CdMg2AsP (Pmm2, orthorhombic) (SL with (m, n) = (1, 1)) was studied in PBE, where its density of electronic states g(E) within roughly 0.4 eV on either side of the Fermi level equals 0.130 states/eV per atom.